Calculated properties

According to DFT (r2SCAN), Sr2Pd3Sn (R-3m, No. 166) has a shear modulus of 25.2 GPa, a Young's modulus of 68.3 GPa, a Poisson ratio of 0.35, a density of 7.71 g/cm³, a hydrostatic bulk modulus of 76.4 GPa and a universal anisotropy index of 1.1. According to DFT (r2SCAN), Mg3Rh4Ge (R-3m) has a shear modulus of 83.5 GPa, a Young's modulus of 212 GPa, a Poisson ratio of 0.27, a density of 8.12 g/cm³, a hydrostatic bulk modulus of 152 GPa and a universal anisotropy index of 0.03. At the DFT (r2SCAN) level, Y2PdZn3Al4 (P-4m2) shows a shear modulus of 43.6 GPa, a Young's modulus of 113 GPa, a Poisson ratio of 0.30, a density of 5.35 g/cm³, a hydrostatic bulk modulus of 91.4 GPa and a universal anisotropy index of 0.39. According to DFT (r2SCAN), Nb6Ir7Al16 (Fm-3m, No. 225) has a shear modulus of 100 GPa, a Young's modulus of 256 GPa, a Poisson ratio of 0.28, a density of 8.81 g/cm³, a hydrostatic bulk modulus of 189 GPa and a universal anisotropy index of 0.16. According to r²SCAN+rVV10, C2H2KN5O2 (P21/c, No. 14) has a shear modulus of 6.9 GPa, a Young's modulus of 18.6 GPa, a Poisson ratio of 0.34, a density of 1.94 g/cm³, a hydrostatic bulk modulus of 17.0 GPa and a universal anisotropy index of 3.6. At the DFT (r2SCAN) level, MgAg8In2 (C2/m, No. 12) shows a shear modulus of 20.8 GPa, a Young's modulus of 57.9 GPa, a Poisson ratio of 0.39, a density of 9.25 g/cm³, a hydrostatic bulk modulus of 87.5 GPa and a universal anisotropy index of 7.4. According to DFT (r2SCAN), YAlSi2 (P-3m1, No. 164) has a shear modulus of 41.1 GPa, a Young's modulus of 106 GPa, a Poisson ratio of 0.29, a density of 3.63 g/cm³, a hydrostatic bulk modulus of 84.0 GPa and a universal anisotropy index of 0.62. At the DFT (r2SCAN) level, CuSn(BO3)2 (P-1, No. 2) shows a shear modulus of 72.3 GPa, a Young's modulus of 187 GPa, a Poisson ratio of 0.29, a density of 5.15 g/cm³, a hydrostatic bulk modulus of 133 GPa and a universal anisotropy index of 1.4. According to DFT (r2SCAN), Ba2PN3 (P-1, No. 2) has a shear modulus of 33.1 GPa, a Young's modulus of 87.3 GPa, a Poisson ratio of 0.32, a density of 5.58 g/cm³, a hydrostatic bulk modulus of 79.4 GPa and a universal anisotropy index of 2.0. At the DFT (r2SCAN) level, Sc3AsO7 (C2221, No. 20) shows a shear modulus of 109 GPa, a Young's modulus of 273 GPa, a Poisson ratio of 0.26, a density of 4.57 g/cm³, a hydrostatic bulk modulus of 184 GPa and a universal anisotropy index of 0.45. At the DFT (r2SCAN) level, CaLa2Ag2Al7 (R-3m, No. 166) shows a shear modulus of 45.9 GPa, a Young's modulus of 114 GPa, a Poisson ratio of 0.24, a density of 4.78 g/cm³, a hydrostatic bulk modulus of 73.3 GPa and a universal anisotropy index of 0.08. According to r²SCAN+U, PbNiO3 (R3c) has a shear modulus of 69.2 GPa, a Young's modulus of 180 GPa, a Poisson ratio of 0.30, a density of 8.81 g/cm³, a hydrostatic bulk modulus of 147 GPa and a universal anisotropy index of 0.14. According to r²SCAN+rVV10, Ba2Au2BiAs (P-6m2, No. 187) has a shear modulus of 28.9 GPa, a Young's modulus of 73.2 GPa, a Poisson ratio of 0.27, a density of 8.85 g/cm³, a hydrostatic bulk modulus of 49.3 GPa and a universal anisotropy index of 0.32. According to DFT (r2SCAN), Rb3IrH6 (Fm-3m, No. 225) has a shear modulus of 15.8 GPa, a Young's modulus of 39.6 GPa, a Poisson ratio of 0.25, a density of 4.62 g/cm³, a hydrostatic bulk modulus of 26.6 GPa and a universal anisotropy index of 0.23. According to DFT (r2SCAN), Ti4GeSi7 (I212121, No. 24) has a shear modulus of 118 GPa, a Young's modulus of 279 GPa, a Poisson ratio of 0.18, a density of 4.49 g/cm³, a hydrostatic bulk modulus of 143 GPa and a universal anisotropy index of 0.38. According to DFT (r2SCAN), CsNa2Li4B7O14 (P-1, No. 2) has a shear modulus of 28.4 GPa, a Young's modulus of 73.3 GPa, a Poisson ratio of 0.29, a density of 2.76 g/cm³, a hydrostatic bulk modulus of 55.5 GPa and a universal anisotropy index of 1.4. According to r²SCAN+rVV10, C12H24N2O6S2V (P1, No. 1) has a shear modulus of 6.5 GPa, a Young's modulus of 17.0 GPa, a Poisson ratio of 0.31, a density of 1.64 g/cm³, a hydrostatic bulk modulus of 12.9 GPa and a universal anisotropy index of 2.5. According to DFT (r2SCAN), NbMoGe4 (C2/m, No. 12) has a shear modulus of 131 GPa, a Young's modulus of 309 GPa, a Poisson ratio of 0.18, a density of 8.48 g/cm³, a hydrostatic bulk modulus of 163 GPa and a universal anisotropy index of 0.59. At the DFT (r2SCAN) level, BaCoIrAs2 (I-4m2, No. 119) shows a shear modulus of 34.4 GPa, a Young's modulus of 89.6 GPa, a Poisson ratio of 0.30, a density of 8.51 g/cm³, a hydrostatic bulk modulus of 75.0 GPa and a universal anisotropy index of 0.47. At the DFT (r2SCAN) level, Co3Pd4 (C2/m) shows a shear modulus of 63.3 GPa, a Young's modulus of 169 GPa, a Poisson ratio of 0.34, a density of 10.6 g/cm³, a hydrostatic bulk modulus of 174 GPa and a universal anisotropy index of 1.5. At the DFT (r2SCAN) level, Fe2RhAl4 (P2/m) shows a shear modulus of 82.8 GPa, a Young's modulus of 206 GPa, a Poisson ratio of 0.24, a density of 5.42 g/cm³, a hydrostatic bulk modulus of 132 GPa and a universal anisotropy index of 0.41. According to DFT (r2SCAN), ZrTi4Se8 (R-3m, No. 166) has a shear modulus of 42.4 GPa, a Young's modulus of 101 GPa, a Poisson ratio of 0.20, a density of 5.34 g/cm³, a hydrostatic bulk modulus of 55.6 GPa and a universal anisotropy index of 0.44. According to DFT (r2SCAN), Sr6Sn2N (P-3m1, No. 164) has a shear modulus of 20.4 GPa, a Young's modulus of 50.1 GPa, a Poisson ratio of 0.23, a density of 4.43 g/cm³, a hydrostatic bulk modulus of 30.7 GPa and a universal anisotropy index of 0.86. According to DFT (r2SCAN), NaFeNbSe3 (P21/m, No. 11) has a shear modulus of 24.2 GPa, a Young's modulus of 61.0 GPa, a Poisson ratio of 0.26, a density of 5.38 g/cm³, a hydrostatic bulk modulus of 39.0 GPa and a universal anisotropy index of 2.5. According to DFT (r2SCAN), Nb4AuGeC2 (P-6m2, No. 187) has a shear modulus of 72.2 GPa, a Young's modulus of 193 GPa, a Poisson ratio of 0.34, a density of 9.39 g/cm³, a hydrostatic bulk modulus of 197 GPa and a universal anisotropy index of 0.52. According to DFT (r2SCAN), Zr4C3N (Pm-3m, No. 221) has a shear modulus of 184 GPa, a Young's modulus of 440 GPa, a Poisson ratio of 0.20, a density of 6.72 g/cm³, a hydrostatic bulk modulus of 241 GPa and a universal anisotropy index of 0.01. According to DFT (r2SCAN), MgHfPt4Si2 (Amm2, No. 38) has a shear modulus of 68.9 GPa, a Young's modulus of 185 GPa, a Poisson ratio of 0.34, a density of 13.7 g/cm³, a hydrostatic bulk modulus of 190 GPa and a universal anisotropy index of 1.3. At the DFT (r2SCAN) level, ScTi2Ru3 (P4/mmm) shows a shear modulus of 96.6 GPa, a Young's modulus of 250 GPa, a Poisson ratio of 0.29, a density of 8.18 g/cm³, a hydrostatic bulk modulus of 200 GPa and a universal anisotropy index of 0.44. At the DFT (r2SCAN) level, Cu2ZrTeSe2 (C2/m) shows a shear modulus of 21.0 GPa, a Young's modulus of 54.1 GPa, a Poisson ratio of 0.29, a density of 5.93 g/cm³, a hydrostatic bulk modulus of 38.6 GPa and a universal anisotropy index of 0.71. According to DFT (r2SCAN), HfZrSi2 (Pmn21) has a shear modulus of 101 GPa, a Young's modulus of 249 GPa, a Poisson ratio of 0.23, a density of 7.82 g/cm³, a hydrostatic bulk modulus of 154 GPa and a universal anisotropy index of 0.35. At the DFT (r2SCAN) level, YSc2Se4 (P2/m, No. 10) shows a shear modulus of 41.5 GPa, a Young's modulus of 102 GPa, a Poisson ratio of 0.23, a density of 4.81 g/cm³, a hydrostatic bulk modulus of 62.5 GPa and a universal anisotropy index of 0.55. At the DFT (r2SCAN) level, dicalcium cuprate (Immm, No. 71) shows a shear modulus of 70.9 GPa, a Young's modulus of 179 GPa, a Poisson ratio of 0.26, a density of 4.28 g/cm³, a hydrostatic bulk modulus of 120 GPa and a universal anisotropy index of 0.94. Measurements on it find a density of 4.28 g/cm³ (single crystal, directly measured density).